First-principles data

With r2SCAN with semicore states, we obtain for an O atom (bonded to 2 In, 1 Ga and 1 Zn at 2.00 to 2.33 Å) in amorphous In-Ga-Zn-O (In:Ga:Zn = 10:1:1) (quenched structure 1, no defects) (remark: such values missed their lab check; a learned potential made the glass) an oxygen-17 quadrupolar coupling C_Q of 4.26 MHz.
Calculations on the gas-phase dissociative electron attachment e⁻ + SiCl2(NMe3) → SiCl2⁻ + NMe3 with r2SCAN-D4//ωB97X-D3(BJ) (remark: not checked against measurements) yield a thermochemical onset at 0 K of -0.16 eV.
Calculations on an F atom (in F3Si; bonded to Si) of reacted SiF4 (split into F3Si (on Mo) and F (on Mo)) on bare Mo(110) (coverage 0.89 per nm²) with PBEsol ΔSCF on r2SCAN+rVV10 geometries (remark: not checked against measurements; other products may be lower) yield a F 1s CLS vs. Si-bonded F in gas-phase SiF4 (WF of the adsorbate-free surface added) of -3.92 eV.
Calculations on the aluminum-fluorine pair (Al_Si–F_i) in alpha-quartz silicon dioxide in P3_221 (charge +1, spin 1/2, about C1 symmetry, nucleus: Si with 4 O at 1.60 to 1.62 Å, 3.63 Å from the atom with the most spin) with HSE06 (remark: a lower, rearranged state exists; HSE06, which gave the structure, may spread the hole too far; the isotropic part lacks core polarization) yield a ²⁹Si Fermi contact term of 11.2 MHz and a ²⁹Si anisotropic HFCC A_aniso (A∥ = A_iso + 2A_aniso) of -0.49 MHz.
Calculations on a pair of neutral Cu and Ag atoms in vacuum (lowest-energy electronic state found) with scalar-relativistic r2SCAN yield an energy of the next electron configuration found above the lowest at 1.1 Å separation of 0.27 eV, an energy of the next electron configuration found above the lowest at 1.2 Å separation of 0.77 eV and an energy of the next electron configuration found above the lowest at 1.3 Å separation of 0.82 eV.
Calculations on dissociative electron attachment to gas-phase SiH2(NiPr2) producing SiH2⁻ and NiPr2 with B2GP-PLYP-D3(BJ)//ωB97X-D3(BJ) (remark: not checked against measurements) yield a thermochemical onset at 0 K of 1.97 eV.
Calculations on gaseous TaF3(OH)⁻ (singlet, anion of: trifluoro(hydroxo)tantalum) with ωB97X-D3(BJ) yield a minimum Ta–F distance between central atom and ligand of 1.914 Å, a maximum Ta–F distance (central atom to ligand) of 1.932 Å, a r(Ta-O) of 1.957 Å, a smallest F–Ta–F bond angle of 89 degrees, a maximum F-Ta-F angle of 179 degrees and a smallest fluorine–tantalum–oxygen angle of 88 degrees.
Calculations on Gd-substituted polar orthorhombic ZrO2 with Gd on 6.25% of cation sites and 1.56% of the O sites vacant to compensate it (coherently strained (001) film, -2% biaxial, disorder represented by one Zr30Gd2O63 quasirandom cell, single ferroelectric domain, 1-axis long, 3-axis parallel to the fluorite-referenced polarization) with LDA (remark: not checked against measurements; the polar phase is strongly distorted) yield an elastic constant C44 of 60 GPa, an elastic constant C55 of 71 GPa and an elastic constant C66 of 104 GPa.
With r2SCAN + Boltzmann transport with a constant relaxation time, we obtain for WAlB in Cmcm (r2SCAN structure, axes c < a < b) (remark: this method missed its lab check on Hall coefficients for a constant mean free path; a component's sign depends on the scattering that is assumed; so anisotropic that a polycrystal's value can lie far from the mean) an initial slope dρ_H/dB of the ordinary Hall resistivity for B ∥ a at 295 K (negative if electron-like) of -9.86 ×10⁻¹⁰ m³/C, an ordinary RH (B ∥ b, B → 0, 295 K) of -1.98 ×10⁻¹⁰ m³/C, a low-field ordinary Hall coefficient RH at 295 K for B ∥ c of -6.43 ×10⁻¹⁰ m³/C and a 295 K ordinary Hall coeff. (low field, avg. over directions, − for electrons, + for holes) of -6.09 ×10⁻¹⁰ m³/C.
Calculations on the band of the Ga-O stretch of OH bonded to Ga (one mode per cell) at the reacting site after the step H2O(g) → OH* + H* (at two bonded surface atoms (bare Ga and bare N)) on clean GaN(10-10) (supercell cross-section 1.3 nm²) with rev-vdW-DF2 (remark: the product may have lower forms) yield a mean bond length ⟨r⟩ of the stretching bonds of 1.816 Å.
With HSE06 + Boltzmann transport with a constant mean free path, we obtain for B32 sodium thallide (at the r2SCAN equilibrium geometry) (remark: not checked against measurements; the lattice has imaginary phonons at 295 K in one or more functionals) a transverse orbital magnetoresistance Δρ/ρ at Bλ = 100 T nm (averaged over three axes) of 3.2 %, a transverse orbital magnetoresistance Δρ/ρ at Bλ = 1000 T nm (averaged over three axes) of 90 %, an ordinary (orbital) longitudinal magnetoresistance averaged over three axes at a field–mean-free-path product of 100 T nm of 2.2 % and an ordinary (orbital) longitudinal magnetoresistance averaged over three axes at a field–mean-free-path product of 1000 T nm of 41 %.
Calculations on the gas-phase dissociative ionization e⁻ + ScCl2(OEt) → ScCl2⁺ + OEt + 2 e⁻ with CCSD(T)//ωB97X-D3(BJ) (remark: not checked against measurements; a structure keeps a stray imaginary mode) yield a thermochemical onset at 0 K of 12.45 eV.
Calculations on a single Ca impurity in OSG (SiCOH) with a CH3/Si ratio of 1 (Fermi level at the middle of the band gap) with r2SCAN+rVV10 on r2SCAN geometries (remark: not checked against measurements; the glass is a bond-switching model) yield a most stable charge state of 2 e.
With r2SCAN+rVV10, we obtain for pinacolborane adsorbed on amorphous Si3N4 film surface with NH2 and NH site densities of 4.3 and 4.3 nm⁻², respectively (simulation cell cross-section 1.16 nm²) (remark: one patch of a glass that a learned potential made; the slab has a lower form) a nearest-neighbor distance from the molecule's B to surface N of 1.66 Å, a nearest-neighbor distance from the molecule's O to surface H of 2.18 Å, a percentage elongation of the most stretched B-O bond of the adsorbate of 7 % and a Bader charge of the adsorbate of -0.07 e.
Calculations on charge-compensated La-doped tetragonal ZrO2 (P42/nmc) with La on 12.5% of cation sites and vacancies on 3.12% of O sites (coherent with the (111) plane of the polar phase at -2% biaxial strain, in its own most stable orientation, one SQS supercell (Zr28La4O62)) with HSE06 on r2SCAN+rVV10 geometries (remark: not checked against measurements; the tetragonal cell is distorted, and is tetragonal only on average) yield a calculated bandgap (counting any defect levels) of 5.47 eV.
With scalar-relativistic r2SCAN, we obtain for a pair of neutral Sc and Co atoms in vacuum (unrestricted formalism, lowest electronic state obtained) a 2M_S at R = 0.5 Å of 2, a 2M_S at R = 0.6 Å of 0.00, a 2M_S at R = 0.7 Å of 0.00, a 2M_S at R = 0.8 Å of 0.00, a 2M_S at R = 0.9 Å of 0.00 and a 2M_S at R = 1 Å of 0.00.